Simulation summary

Q: What does r2SCAN molecular dynamics give for one impact of a neutral 6.8 eV Xe atom on adsorbate-free Pt(111) (incident at 45° from the normal, on a line that passes 1.72 Å from Pt at the top and 1.99 Å from Pt at the top, slab at 0 K) (remark: not checked against measurements; one trajectory, not a mean)?
A: The number of ruptured substrate bonds in the final configuration is 0.00.